formula	functional	remark	Eth (thermochemical, 0 K) [eV]
dissociative electron ionisation of an isolated TeCl(NH₂) molecule into Te(NH₂)⁺, atomic chlorine and 2 outgoing electrons	B2GP-PLYP-D3(BJ)//ωB97X-D3(BJ)	not checked against measurements; a ground state's spin is unsure	10.78